DFT results

According to r2SCAN ΔSCF, a Zn atom (neighbours O at 1.93, 2.04 and 2.11 Å; H at 1.70 Å; nearest metal Zn at 2.73 Å; 1.7 Å from the defect) at an O vacancy holding one H (charge +1; as H on metal; the missing O was bonded to 1 In and 2 Zn; nearest metals Zn at 1.9 Å, In at 1.9 Å, Zn at 2.4 Å, In at 3.4 Å and In at 3.5 Å) in amorphous ternary oxide containing indium and zinc in a mole ratio of 2 to 1 (remark: not checked against measurements; a learned potential made the glass; without the cell's charged background, about 0.2 eV higher per unit of positive charge) has a ΔBE(Zn 2p) relative to the Zn mean in the defect-free film of 0.84 eV. According to LAK ΔSCF on r2SCAN geometries, a Zn atom (with a share of the trapped electrons; neighbours O at 1.97, 2.12 and 2.18 Å; nearest metal Zn at 2.46 Å; 1.78 Å from the defect) at an O vacancy holding one H (charge -1; as H on metal; the missing O was bonded to 4 Zn; nearest metals Zn at 1.6 Å, Zn at 1.8 Å, Zn at 2.1 Å, Zn at 2.3 Å and Zn at 3.1 Å) in amorphous Ga-Zn oxide (Ga:Zn = 1:5) (remark: not checked against measurements; a learned potential made the glass; it may ionize in a larger cell; metals trap two of the electrons, and in HSE06 such forms are almost never as stable as charge +1; without the cell's charged background, about 0.2 eV higher per unit of positive charge) has a ΔBE(Zn 2p) relative to the Zn mean in the defect-free film of 0.20 eV. According to LAK ΔSCF on r2SCAN geometries, a Zn atom (neighbours O at 1.86, 1.87 and 1.94 Å; nearest metal Zn at 3.03 Å; 2.13 Å from the defect) at an O vacancy (charge +2; the missing O was bonded to 1 In and 3 Zn; nearest metals Zn at 2.1 Å, Zn at 2.1 Å, In at 2.5 Å, Zn at 2.8 Å and In at 3.3 Å) in amorphous ternary oxide containing indium and zinc in a mole ratio of 1 to 3 (remark: not checked against measurements; a learned potential made the glass; without the cell's charged background, about 0.2 eV higher per unit of positive charge) has a ΔBE(Zn 2p) relative to the Zn mean in the defect-free film of 0.80 eV. At the HSE06 ΔSCF level, a Zn atom (bonded to 3 O at 2.00 to 2.07 Å and 1 S at 2.56 Å; bonded to the added S; 2.7 Å into the amorphous InGaZnO4 from the interface) at an O vacancy with added S (charge 0; 1.5 Å into the amorphous InGaZnO4 from the interface) in a stack of amorphous SiO2 on amorphous InGaZnO4 (remark: atoms' shifts narrowly missed their lab check; one small model of the interface) shows a Zn 2p CLS vs. the same atom with the defect absent of -0.15 eV. According to HSE06 ΔSCF on r2SCAN geometries, a Zn atom (with a share of the trapped electrons; neighbours O at 1.87, 1.94 and 2.05 Å; nearest metal In at 2.71 Å; 2.23 Å from the defect) at an O vacancy (charge 0; the missing O was bonded to 1 In and 3 Zn; nearest metals In at 1.5 Å, Zn at 1.9 Å, Zn at 2.2 Å, Zn at 2.9 Å and Zn at 3.3 Å) in amorphous ternary oxide containing indium and zinc in a mole ratio of 1 to 1 (remark: not checked against measurements; a learned potential made the glass) has a ΔBE(Zn 2p) relative to the Zn mean in the defect-free film of -0.07 eV. According to HSE06 ΔSCF on r2SCAN geometries, a Zn atom (with a share of the trapped electrons; neighbours O at 1.89, 1.95 and 2.11 Å; nearest metal Ga at 2.45 Å; 1.95 Å from the defect) at an O vacancy (charge 0; the missing O was bonded to 1 In, 1 Ga and 2 Zn; nearest metals Ga at 1.3 Å, Zn at 1.8 Å, Zn at 1.9 Å, In at 2.4 Å and In at 3.3 Å) in amorphous mixed oxide of indium, gallium and zinc in the atomic proportions 2:3:1 (remark: not checked against measurements; a learned potential made the glass) has a ΔBE(Zn 2p) relative to the Zn mean in the defect-free film of -0.01 eV. According to HSE06 ΔSCF, a Zn atom (bonded to 3 O at 1.92 to 2.22 Å and 1 Ga at 2.45 Å; 1.6 Å from the defect's centre; 0.7 Å into the amorphous InGaZnO4 from the interface) at an O vacancy (charge 0; 0.2 Å into the amorphous InGaZnO4 from the interface) in a stack of amorphous Al2O3/amorphous InGaZnO4 heterostructure (remark: atoms' shifts narrowly missed their lab check; one small model of the interface) has a Zn 2p CLS vs. the same atom with the defect absent of -0.05 eV. At the r2SCAN ΔSCF level, a Zn atom (neighbours O at 1.91, 1.97 and 2.01 Å; H at 1.71 Å; nearest metal Zn at 2.71 Å; 1.71 Å from the defect) at an O vacancy holding one H (charge +1; as H on metal; the missing O was bonded to 1 In, 1 Ga and 2 Zn; nearest metals Zn at 1.9 Å, Zn at 1.9 Å, In at 2.2 Å, Ga at 2.5 Å and Ga at 3.6 Å) in amorphous mixed oxide of indium, gallium and zinc in the atomic proportions 1:4:1 (remark: not checked against measurements; a learned potential made the glass; without the cell's charged background, about 0.2 eV higher per unit of positive charge) shows a ΔBE(Zn 2p) relative to the Zn mean in the defect-free film of 0.56 eV. According to r2SCAN ΔSCF, a vacancy of S in zinc-blende ZnS (space group F-43m) (charge 0, atom: Zn with 3 S at 2.26 Å, 2.7 Å from the defect) (remark: such values missed their lab check, which had only other elements) has a change in zinc 2p binding energy from its perfect-crystal value of 0.59 eV, an initial-state term of ΔEB(Zn 2p) (defective minus perfect crystal) of 0.64 eV and a core-hole screening component of the zinc 2p XPS chemical shift vs. the defect-free crystal of -0.05 eV. At the LAK ΔSCF on r2SCAN geometries level, the nearest metal to an H on metal at interstitial H (charge -1) in amorphous mixed oxide of indium, gallium and zinc in the atomic proportions 2:1:2 (remark: not checked against measurements; a learned potential made the glass; without the cell's charged background, about 0.2 eV higher per unit of positive charge; some sites include a lasting rearrangement of the glass; most sites probably have a lower form) shows a Zn 2p XPS binding energy shift from the zinc average of the defect-free film, mean of the 12 sites coordinated to 3 O and 1 H of -0.07 eV and a Zn 2p XPS binding energy shift from the zinc average of the defect-free film, mean of the 4 sites coordinated to 4 O and 1 H of -0.25 eV. At the r2SCAN ΔSCF level, a Zn atom (neighbours O at 1.88, 1.96 and 2.02 Å; H at 1.68 Å; nearest metal Zn at 2.72 Å; 1.68 Å from the defect) at an O vacancy holding two H (charge +2; as one H on metal and a hydroxyl; the missing O was bonded to 1 In and 3 Zn; nearest metals Zn at 1.7 Å, In at 1.9 Å, Zn at 2.2 Å, Zn at 2.7 Å and In at 3.3 Å) in amorphous In-Zn oxide (In:Zn = 1:2) (remark: not checked against measurements; a learned potential made the glass; without the cell's charged background, about 0.2 eV higher per unit of positive charge) shows a ΔBE(Zn 2p) relative to the Zn mean in the defect-free film of 0.68 eV. At the LAK ΔSCF on r2SCAN geometries level, a Zn atom (with a share of the trapped electrons; neighbours O at 1.95, 1.98 and 2.03 Å; nearest metal Zn at 2.48 Å; 2.08 Å from the defect) at an O vacancy (charge 0; the missing O was bonded to 1 Ga and 3 Zn; nearest metals Zn at 1.4 Å, Zn at 1.8 Å, Zn at 2.1 Å, Ga at 2.2 Å and Ga at 3.5 Å) in amorphous Ga-Zn oxide (Ga:Zn = 1:1) (remark: not checked against measurements; a learned potential made the glass) shows a ΔBE(Zn 2p) relative to the Zn mean in the defect-free film of -0.10 eV. At the HSE06 ΔSCF on r2SCAN geometries level, a random atom in amorphous mixed oxide of indium, gallium and zinc in the atomic proportions 4:1:1 (pristine) (remark: not checked against measurements; a learned potential made the glass) shows a mean Zn 2p core-level binding-energy shift over 14 sites (relative to the Zn mean in the defect-free film) of -0.08 eV, a lowest of 14 site-resolved zinc 2p binding-energy shifts, with the zinc mean in the defect-free film taken as zero of -0.37 eV, a XPS binding-energy shift of Zn 2p from the zinc average in the defect-free film (highest value among 14 sites) of 0.31 eV, a 1σ spread of the Zn 2p core-level binding-energy shift over 14 sites of 0.23 eV, a Zn 2p BE shift vs. the defect-free film's Zn mean (average of the 8 sites with 4 O as bonded neighbors) of 0.01 eV and a Zn 2p BE shift vs. the defect-free film's Zn mean (average of the 6 sites with 5 O as bonded neighbors) of -0.19 eV. At the HSE06 ΔSCF on r2SCAN geometries level, a Zn atom (with a share of the trapped electrons; neighbours O at 1.96, 1.96 and 2.13 Å; nearest metal In at 2.61 Å; 4.0 Å from the defect) at interstitial H (charge -1; as a hydroxyl; nearest metals Zn at 2.3 Å, Zn at 2.3 Å, Zn at 2.5 Å, Zn at 2.5 Å and In at 2.6 Å) in amorphous In-Zn oxide (In:Zn = 1:5) (remark: not checked against measurements; a learned potential made the glass; it may ionize in a larger cell; metals trap two of the electrons, and in HSE06 such forms are almost never as stable as charge +1; without the cell's charged background, about 0.2 eV higher per unit of positive charge) shows a ΔBE(Zn 2p) relative to the Zn mean in the defect-free film of 0.07 eV. According to r2SCAN ΔSCF, a Zn atom (neighbours O at 1.92, 2.09 and 2.15 Å; H at 1.62 Å; nearest metal Ga at 2.85 Å; 1.62 Å from the defect) at an O vacancy holding one H (charge -1; as H on metal; the missing O was bonded to 3 In and 1 Zn; nearest metals In at 2.1 Å, Zn at 2.3 Å, In at 2.4 Å, In at 2.4 Å and In at 3.1 Å) in amorphous In-Ga-Zn oxide (In:Ga:Zn = 1:3:6) (remark: not checked against measurements; a learned potential made the glass; it may ionize in a larger cell; metals trap two of the electrons, and in HSE06 such forms are almost never as stable as charge +1; without the cell's charged background, about 0.2 eV higher per unit of positive charge) has a ΔBE(Zn 2p) relative to the Zn mean in the defect-free film of 0.34 eV. According to LAK ΔSCF on r2SCAN geometries, a Zn atom (neighbours O at 1.97, 2.04, 2.09 and 2.25 Å; H at 1.73 Å; nearest metal Zn at 3.16 Å; 1.73 Å from the defect) at interstitial H (charge -1; as H on metal; nearest metals Zn at 1.7 Å, In at 2.0 Å, Ga at 3.0 Å, In at 3.3 Å and Zn at 3.4 Å) in amorphous In-Ga-Zn oxide (In:Ga:Zn = 3:2:1) (remark: not checked against measurements; a learned potential made the glass; usually not the lowest form at this charge; includes a lasting rearrangement of the glass; without the cell's charged background, about 0.2 eV higher per unit of positive charge) has a ΔBE(Zn 2p) relative to the Zn mean in the defect-free film of -0.21 eV.